DFT results

K4Au4SeS3 in Pm, #6 by r2SCAN → average distance from Se to its 2 nearest neighbors 2.442 angstrom
Ga4S4TeSe in Imm2 by r2SCAN → average distance from Se to its 2 nearest neighbors 2.358 angstrom